First-principles data

At the GGA-PBEsol level, the (110) surface of Zr2Ti2CrN5 (I4/mmm) (4.4 Å film) (remark: doubtful: the cell isn't fully relaxed) shows a net magnetic moment μ of 0.23 Bohr magnetons per atom.

At the GAM level, samarium oxyfluoride (Pnma, No. 62) shows a net magnetic moment μ of 1.67 Bohr magnetons per atom.